Simulation summary

clean cobalt (0001) versus OH-terminated amorphous SiO2 (4.1 OH/nm²), initial uptake of HfCl4 after the inhibitor bis(dimethylamino)dimethylsilane (100 Pa; a layer with a one-molecule gap in each cell wherever it stays, which leaves Co(0001) with none), precursor supplied at 10 Pa
functional: transition-state theory on optB88-vdW//r2SCAN+rVV10 (no better than guessing on published processes)
remark: r2SCAN+rVV10 missed its lab check on sticking probabilities; first steps on ideal surfaces, not a film's selectivity; one patch of a glass that a learned potential made; the limits are for a further step that takes 1 s or no time; the slab has a lower form; this approach missed its lab check on selectivity; uptake on Co(0001) may be too high; uptake on SiO2 may be too high
log10 uptake-rate ratio, Co(0001) over SiO2, at 350 °C (lower bound): -1.1
upper estimate of log10 of the uptake rate on Co(0001) relative to SiO2 at 350 °C: 1.0